{"formula": "tetragonal SrSnO3", "sg": "I4/mcm", "xc": "r²SCAN", "density [g cm⁻³]": 6.38, "energy above the convex hull of competing phases [meV atom⁻¹]": 7, "crystal binding energy relative to isolated atoms [eV atom⁻¹]": 5.19, "measured": "SrSnO3 (orthorhombic, Pnma): density 6.56 g/cm³ (powder, X-ray density)"}
{"formula": "Mn3Au11", "sg": "C2/m", "case": "(110) surface", "xc": "r²SCAN", "specific surface energy [J/m^2]": 1.22}
{"formula": "La2ThSe5", "sg": "Pnma", "xc": "r²SCAN", "r2SCAN-BTE phonon thermal conductivity at 300 K, maximised over all directions [W/(m K)]": 1.74}
{"formula": "AgCd2AlSe4", "sg": "I-42m", "case": "temperature: 300, carriers: holes, doping: 19", "xc": "r²SCAN", "effective PO phonon energy ħω_PO [meV]": 24, "longitudinal elastic constant cl (input to AMSET) [GPa]": 77}
{"formula": "Th5GeAs4", "sg": "Immm, orthorhombic", "xc": "r²SCAN", "bulk modulus B0 [GPa]": 103}
{"formula": "Sr4AsI5", "sg": "C2/m, monoclinic", "xc": "a calculation of effective masses (r²SCAN on HSE06's structure, without spin-orbit coupling)", "abs(Ec↑ − Ec↓) [eV]": 0.00, "interband spacing to the next-higher band at the electron band edge [eV]": 1.10, "smallest separation ΔE_min to the next band for near-edge hole states [eV]": 0.18, "lowest hole effective mass in any crystal direction [m_0]": 0.48, "magnitude of the exchange splitting of the valence band edge [eV]": 0.00, "vertical energy spacing from the valence band edge to the next band below [eV]": 0.27}
{"formula": "cadmium sulfide (CdS)", "sg": "P63mc, hexagonal", "case": "temperature: 300, mass of: Cd, mass: 200.6", "xc": "Boltzmann equation in the hybrid HSE06, with Cd's mass set to 200.6", "orientationally averaged κph at T = 300 K from the BTE with HSE06 force constants and an artificial mass for one element [W/(m K)]": 8.92, "lattice thermal conductivity along the most conductive direction at 300 K from the Boltzmann transport equation (HSE06, atomic mass of one element changed) [W/(m K)]": 9.17, "lattice thermal conductivity along the least conductive direction at 300 K (BTE, HSE06, atomic mass of one element changed) [W/(m K)]": 8.43, "κph along the most conductive direction divided by κph along the least conductive at 300 K (Peierls–Boltzmann equation, HSE06, one element's mass artificially changed)": 1.09, "mean lattice thermal conductivity κl at 300 K from HSE06 Boltzmann transport, with all elements monoisotopic and one assigned a different mass [W/(m K)]": 9.30, "HSE06-BTE average phonon linewidth normalized by frequency at 300 K with mass substitution on one element [%]": 1.02}
{"formula": "Cd4TeSeS2", "sg": "I-42m", "xc": "HSE06", "calculated smallest direct gap [eV]": 1.56}
{"formula": "coesite (silica)", "sg": "C2/c, monoclinic", "xc": "Boltzmann equation in r²SCAN", "relative coherence contribution to the lattice thermal conductivity at 300 K (BTE, r2SCAN) [%]": 7.00, "ratio of κL in the most conductive direction to that in the least conductive at 300 K (Boltzmann transport, r²SCAN)": 1.67, "smallest principal value of the lattice thermal conductivity tensor at 300 K from the Boltzmann transport equation with r²SCAN [W/(m K)]": 6.96, "average phonon linewidth-to-frequency ratio at 300 K from the Boltzmann transport equation with r2SCAN [%]": 1.20, "average κL (r2SCAN, 300 K) [W/(m K)]": 9, "measured": "SiO2 (amorphous, vitreous silica): thermal conductivity 1.38 W/(m K) (298 K)"}
{"formula": "BiSnSbO6", "sg": "P312, trigonal", "xc": "r²SCAN", "mean atomic volume [Å³/atom]": 13.7}
{"formula": "Ir2Si", "sg": "Pnma, orthorhombic", "xc": "r²SCAN", "density [g cm⁻³]": 16.98, "energy above the convex hull of competing phases [meV atom⁻¹]": 75, "crystal binding energy relative to isolated atoms [eV atom⁻¹]": 6.80, "N(EF) [per eV per atom]": 0.45, "measured": "density 17.066 g/cm³ (X-ray)"}
{"formula": "Hf6ON2", "sg": "P-31m, trigonal", "xc": "r²SCAN", "bulk modulus B0 [GPa]": 189}
{"formula": "four-layer Aurivillius strontium bismuth titanate", "sg": "Cmc21, orthorhombic", "xc": "r²SCAN+rVV10", "mean atomic volume [Å³/atom]": 12.5}
{"formula": "BaIn2F8", "sg": "C2/m, monoclinic", "xc": "r²SCAN", "density [g cm⁻³]": 6.07, "energy above the convex hull of competing phases [meV atom⁻¹]": -5, "crystal binding energy relative to isolated atoms [eV atom⁻¹]": 4.48}
{"formula": "orthorhombic neodymium orthoferrite", "xc": "r²SCAN", "remark": "without scattering by spins", "r2SCAN phonon thermal conductivity in the a direction at 300 K from Boltzmann transport theory [W/(m K)]": 4.43, "b-axis κl at T = 300 K obtained by solving the BTE with the r²SCAN functional [W/(m K)]": 5.77, "lattice thermal conductivity along the c axis at 300 K (BTE, r2SCAN) [W/(m K)]": 5.74, "directionally averaged lattice thermal conductivity κl at 300 K for a monoisotopic composition (Peierls–Boltzmann equation, r2SCAN) [W/(m K)]": 5.36, "r2SCAN-BTE phonon thermal conductivity at 300 K, maximised over all directions [W/(m K)]": 5.77}
{"formula": "YNi2Si2", "sg": "I4/mmm, tetragonal", "xc": "r²SCAN+rVV10", "net magnetic moment μ [Bohr magnetons per atom]": 0.00}